Relaxed structures from a DFT study of atomic I adsorbed on Si-terminated Mo3Si(110) precovered with 5.9 I per nm²

They can include metastable forms and reference structures, such as a clean host or a free molecule. Learned potentials proposed many of the starting structures, and made any amorphous part.

A slab (I9Mo48Si24), relaxed in rev-vdW-DF2 with the first 32 atoms held:
81
Lattice="11.9807 0 0 -3.9936 11.2955 0 0 0 22.5" pbc="T T F"
Si 5.99 0 6
Si 9.984 1.412 6
Si 1.997 2.824 6
Si 5.99 4.236 6
Si -1.997 5.648 6
Si 1.997 7.06 6
Si 5.99 8.472 6
Si -1.997 9.884 6
Mo 0.499 0.706 6.865
Mo 3.494 0.706 6.865
Mo -0.499 3.53 6.865
Mo 8.486 3.53 6.865
Mo 4.493 6.354 6.865
Mo 7.488 6.354 6.865
Mo 0.499 9.178 6.865
Mo 3.494 9.178 6.865
Mo 7.987 0.706 7.729
Mo 5.99 2.118 7.729
Mo 3.994 3.53 7.729
Mo 1.997 4.942 7.729
Mo 0 6.354 7.729
Mo -1.997 7.766 7.729
Mo 7.987 9.178 7.729
Mo 5.99 10.589 7.729
Mo 1.498 2.118 8.594
Mo 10.483 2.118 8.594
Mo 6.489 4.942 8.594
Mo 9.485 4.942 8.594
Mo 2.496 7.766 8.594
Mo 5.491 7.766 8.594
Mo -1.498 10.589 8.594
Mo 1.498 10.589 8.594
Si 0.005 -0.001 9.434
Si 3.996 1.418 9.429
Si 7.982 2.826 9.431
Si -0.012 4.234 9.446
Si 3.984 5.648 9.432
Si 7.995 7.061 9.43
Si -0.006 8.471 9.439
Si 3.999 9.901 9.453
Mo 9.44 0.641 10.35
Mo 6.538 0.784 10.318
Mo 5.422 3.45 10.325
Mo 2.543 3.619 10.317
Mo 1.425 6.278 10.322
Mo -1.432 6.454 10.347
Mo -2.54 9.08 10.334
Mo 6.53 9.264 10.306
Mo 2.001 0.721 11.087
Mo 9.977 3.511 11.135
Mo 7.994 4.945 11.11
Mo 5.99 6.359 11.11
Mo 3.999 7.769 11.113
Mo 1.996 9.17 11.125
Mo 0.005 10.59 11.138
Mo -0.015 2.109 11.155
Mo 4.373 1.933 12.129
Mo 7.614 2.267 12.076
Mo 0.401 4.759 12.119
Mo 3.616 5.1 12.103
Mo 8.369 7.562 12.116
Mo 4.417 10.452 12.149
Mo 7.551 10.758 12.067
Mo -0.345 7.99 12.24
Si 6.003 0.064 12.698
Si 2.015 2.867 12.689
Si 5.932 4.234 12.677
Si -1.986 5.692 12.692
Si 1.978 7.042 12.684
Si 5.998 8.543 12.699
Si -1.999 9.871 12.669
Si 9.925 1.343 12.878
I -3.285 10.814 14.675
I 3.493 2.077 14.848
I 7.219 3.324 14.75
I -0.599 4.824 14.771
I 3.245 6.107 14.812
I 7.239 7.419 14.789
I 3.218 10.398 14.812
I -0.188 8.448 14.982
I 10.1 1.491 15.584

A slab (I9Mo48Si24), relaxed in rev-vdW-DF2 with the first 32 atoms held:
81
Lattice="11.9807 0 0 -3.9936 11.2955 0 0 0 22.5" pbc="T T F"
Si 5.99 0 6
Si 9.984 1.412 6
Si 1.997 2.824 6
Si 5.99 4.236 6
Si -1.997 5.648 6
Si 1.997 7.06 6
Si 5.99 8.472 6
Si -1.997 9.884 6
Mo 0.499 0.706 6.865
Mo 3.494 0.706 6.865
Mo -0.499 3.53 6.865
Mo 8.486 3.53 6.865
Mo 4.493 6.354 6.865
Mo 7.488 6.354 6.865
Mo 0.499 9.178 6.865
Mo 3.494 9.178 6.865
Mo 7.987 0.706 7.729
Mo 5.99 2.118 7.729
Mo 3.994 3.53 7.729
Mo 1.997 4.942 7.729
Mo 0 6.354 7.729
Mo -1.997 7.766 7.729
Mo 7.987 9.178 7.729
Mo 5.99 10.589 7.729
Mo 1.498 2.118 8.594
Mo 10.483 2.118 8.594
Mo 6.489 4.942 8.594
Mo 9.485 4.942 8.594
Mo 2.496 7.766 8.594
Mo 5.491 7.766 8.594
Mo -1.498 10.589 8.594
Mo 1.498 10.589 8.594
Si 3.999 1.412 9.439
Si 7.979 2.823 9.43
Si 0.01 4.235 9.432
Si 4.006 5.649 9.447
Si 7.992 7.058 9.431
Si -0.002 8.466 9.429
Si 3.989 9.885 9.434
Si 7.982 11.278 9.454
Mo 9.443 0.619 10.307
Mo 6.533 0.804 10.335
Mo 5.425 3.431 10.347
Mo 2.569 3.606 10.322
Mo 1.45 6.264 10.317
Mo -1.428 6.433 10.325
Mo -2.545 9.1 10.317
Mo 6.534 9.243 10.349
Mo 1.998 0.715 11.124
Mo -0.005 2.115 11.112
Mo 9.984 3.525 11.109
Mo 7.98 4.938 11.109
Mo 5.997 6.372 11.134
Mo 1.993 9.163 11.087
Mo -0.004 10.589 11.138
Mo 4.008 7.774 11.154
Mo 7.604 2.322 12.117
Mo 0.377 4.784 12.104
Mo 3.589 5.126 12.122
Mo 8.362 7.618 12.076
Mo -0.382 7.952 12.131
Mo 4.431 10.421 12.068
Mo 7.562 10.727 12.149
Mo 4.339 1.896 12.24
Si 5.992 0.013 12.67
Si 9.975 1.342 12.7
Si 2.016 2.841 12.686
Si 5.977 4.194 12.693
Si -1.937 5.65 12.678
Si 1.976 7.019 12.69
Si -2.013 9.82 12.699
Si 6.05 8.54 12.879
I 3.283 10.364 14.678
I 8.732 2.463 14.79
I 0.745 3.769 14.814
I 4.588 5.057 14.776
I 8.756 6.554 14.752
I -3.214 10.783 14.815
I 0.497 7.804 14.85
I 4.193 1.43 14.982
I 5.878 8.388 15.586

A slab (I9Mo48Si24), relaxed in rev-vdW-DF2 with the first 32 atoms held:
81
Lattice="11.9807 0 0 -3.9936 11.2955 0 0 0 22.5" pbc="T T F"
Si 5.99 0 6
Si 9.984 1.412 6
Si 1.997 2.824 6
Si 5.99 4.236 6
Si -1.997 5.648 6
Si 1.997 7.06 6
Si 5.99 8.472 6
Si -1.997 9.884 6
Mo 0.499 0.706 6.865
Mo 3.494 0.706 6.865
Mo -0.499 3.53 6.865
Mo 8.486 3.53 6.865
Mo 4.493 6.354 6.865
Mo 7.488 6.354 6.865
Mo 0.499 9.178 6.865
Mo 3.494 9.178 6.865
Mo 7.987 0.706 7.729
Mo 5.99 2.118 7.729
Mo 3.994 3.53 7.729
Mo 1.997 4.942 7.729
Mo 0 6.354 7.729
Mo -1.997 7.766 7.729
Mo 7.987 9.178 7.729
Mo 5.99 10.589 7.729
Mo 1.498 2.118 8.594
Mo 10.483 2.118 8.594
Mo 6.489 4.942 8.594
Mo 9.485 4.942 8.594
Mo 2.496 7.766 8.594
Mo 5.491 7.766 8.594
Mo -1.498 10.589 8.594
Mo 1.498 10.589 8.594
Si 0.005 -0.001 9.434
Si 3.996 1.418 9.429
Si 7.982 2.826 9.431
Si -0.012 4.234 9.446
Si 3.984 5.648 9.432
Si 7.995 7.061 9.43
Si -0.006 8.471 9.439
Si 3.999 9.901 9.453
Mo 9.44 0.641 10.35
Mo 6.538 0.784 10.318
Mo 5.422 3.45 10.325
Mo 2.543 3.619 10.317
Mo 1.425 6.278 10.322
Mo -1.432 6.454 10.347
Mo -2.54 9.08 10.334
Mo 6.53 9.264 10.306
Mo 2.001 0.721 11.087
Mo 9.977 3.511 11.135
Mo 7.994 4.945 11.11
Mo 5.99 6.359 11.11
Mo 3.999 7.769 11.113
Mo 1.996 9.17 11.125
Mo 0.005 10.59 11.138
Mo -0.015 2.109 11.155
Mo 4.373 1.933 12.129
Mo 7.614 2.267 12.076
Mo 0.401 4.759 12.119
Mo 3.616 5.1 12.103
Mo 8.369 7.562 12.116
Mo 4.417 10.452 12.148
Mo 7.551 10.758 12.067
Mo -0.345 7.99 12.24
Si 6.003 0.064 12.698
Si 2.015 2.867 12.689
Si 5.932 4.234 12.677
Si -1.986 5.692 12.692
Si 1.978 7.042 12.684
Si 5.999 8.543 12.699
Si -1.999 9.871 12.669
Si 9.925 1.343 12.878
I -3.284 10.814 14.675
I 3.493 2.077 14.848
I 7.219 3.324 14.75
I -0.598 4.824 14.771
I 3.245 6.107 14.812
I 7.239 7.419 14.789
I 3.218 10.398 14.812
I -0.188 8.448 14.982
I 10.1 1.491 15.584

A slab (I9Mo48Si24), relaxed in rev-vdW-DF2 with the first 32 atoms held:
81
Lattice="11.9807 0 0 -3.9936 11.2955 0 0 0 22.5" pbc="T T F"
Si 5.99 0 6
Si 9.984 1.412 6
Si 1.997 2.824 6
Si 5.99 4.236 6
Si -1.997 5.648 6
Si 1.997 7.06 6
Si 5.99 8.472 6
Si -1.997 9.884 6
Mo 0.499 0.706 6.865
Mo 3.494 0.706 6.865
Mo -0.499 3.53 6.865
Mo 8.486 3.53 6.865
Mo 4.493 6.354 6.865
Mo 7.488 6.354 6.865
Mo 0.499 9.178 6.865
Mo 3.494 9.178 6.865
Mo 7.987 0.706 7.729
Mo 5.99 2.118 7.729
Mo 3.994 3.53 7.729
Mo 1.997 4.942 7.729
Mo 0 6.354 7.729
Mo -1.997 7.766 7.729
Mo 7.987 9.178 7.729
Mo 5.99 10.589 7.729
Mo 1.498 2.118 8.594
Mo 10.483 2.118 8.594
Mo 6.489 4.942 8.594
Mo 9.485 4.942 8.594
Mo 2.496 7.766 8.594
Mo 5.491 7.766 8.594
Mo -1.498 10.589 8.594
Mo 1.498 10.589 8.594
Si 3.995 1.412 9.442
Si 7.98 2.828 9.43
Si -0.002 4.228 9.438
Si 3.989 5.646 9.427
Si 7.994 7.067 9.422
Si -0.004 8.477 9.443
Si -3.984 11.289 9.43
Si 3.993 9.903 9.458
Mo 9.437 0.64 10.345
Mo 6.53 0.785 10.325
Mo 5.411 3.435 10.341
Mo 2.568 3.608 10.329
Mo 1.414 6.286 10.317
Mo -1.427 6.447 10.324
Mo -2.525 9.083 10.336
Mo 6.538 9.266 10.306
Mo 2.004 0.72 11.114
Mo -0.02 2.102 11.117
Mo 9.986 3.517 11.138
Mo 7.999 4.952 11.09
Mo 5.992 6.36 11.102
Mo 4.002 7.775 11.105
Mo 1.983 9.153 11.13
Mo 0.001 10.583 11.167
Mo 7.629 2.269 12.062
Mo 0.359 4.802 12.087
Mo 3.65 5.126 12.091
Mo 8.37 7.564 12.094
Mo 4.431 10.45 12.141
Mo 7.568 10.765 12.072
Mo 4.338 1.918 12.252
Mo -0.38 7.907 12.294
Si 6.006 0.036 12.695
Si 2.001 2.834 12.673
Si 5.941 4.231 12.676
Si -1.953 5.712 12.668
Si 1.978 7.04 12.689
Si 6.011 8.551 12.697
Si -1.989 9.837 12.69
Si 9.933 1.341 12.874
I 7.363 3.457 14.685
I 0.764 3.864 14.733
I 3.477 6.299 14.745
I -3.2 10.89 14.688
I 7.327 7.475 14.783
I 3.171 10.386 14.799
I 4.092 1.702 15.001
I -0.348 7.953 15.076
I 10.05 1.52 15.578

A slab (I9Mo48Si24), relaxed in rev-vdW-DF2 with the first 32 atoms held:
81
Lattice="11.9807 0 0 -3.9936 11.2955 0 0 0 22.5" pbc="T T F"
Si 5.99 0 6
Si 9.984 1.412 6
Si 1.997 2.824 6
Si 5.99 4.236 6
Si -1.997 5.648 6
Si 1.997 7.06 6
Si 5.99 8.472 6
Si -1.997 9.884 6
Mo 0.499 0.706 6.865
Mo 3.494 0.706 6.865
Mo -0.499 3.53 6.865
Mo 8.486 3.53 6.865
Mo 4.493 6.354 6.865
Mo 7.488 6.354 6.865
Mo 0.499 9.178 6.865
Mo 3.494 9.178 6.865
Mo 7.987 0.706 7.729
Mo 5.99 2.118 7.729
Mo 3.994 3.53 7.729
Mo 1.997 4.942 7.729
Mo 0 6.354 7.729
Mo -1.997 7.766 7.729
Mo 7.987 9.178 7.729
Mo 5.99 10.589 7.729
Mo 1.498 2.118 8.594
Mo 10.483 2.118 8.594
Mo 6.489 4.942 8.594
Mo 9.485 4.942 8.594
Mo 2.496 7.766 8.594
Mo 5.491 7.766 8.594
Mo -1.498 10.589 8.594
Mo 1.498 10.589 8.594
Si 11.976 0.002 9.431
Si 3.981 1.41 9.446
Si 7.978 2.824 9.432
Si 0.008 4.237 9.43
Si 3.988 5.648 9.439
Si 0.005 8.471 9.434
Si 3.996 9.89 9.429
Si 7.992 7.078 9.453
Mo 9.416 0.626 10.325
Mo 6.536 0.795 10.317
Mo 5.418 3.454 10.322
Mo 2.562 3.63 10.347
Mo 1.453 6.256 10.334
Mo -1.457 6.44 10.306
Mo -2.541 9.112 10.35
Mo 6.538 9.256 10.318
Mo 1.99 0.688 11.135
Mo 0.007 2.121 11.11
Mo 9.983 3.535 11.11
Mo 7.992 4.945 11.113
Mo 5.989 6.346 11.125
Mo 3.998 7.766 11.138
Mo 2.001 9.193 11.087
Mo -0.015 10.58 11.155
Mo 4.395 1.935 12.119
Mo 7.609 2.276 12.104
Mo 0.382 4.739 12.116
Mo 8.41 7.628 12.149
Mo -0.436 7.934 12.067
Mo 4.373 10.405 12.129
Mo 7.614 10.739 12.076
Mo 3.649 5.166 12.24
Si 6.009 0.043 12.689
Si 9.925 1.41 12.677
Si 2.007 2.868 12.693
Si 5.972 4.218 12.684
Si -1.989 5.719 12.699
Si 1.995 7.047 12.669
Si 6.003 8.535 12.698
Si -2.056 9.815 12.878
I 0.709 7.99 14.675
I 11.213 0.5 14.75
I 3.396 2 14.771
I 7.239 3.283 14.812
I -0.748 4.595 14.789
I 7.211 7.574 14.812
I 3.493 10.549 14.848
I 3.805 5.624 14.982
I -1.881 9.963 15.584
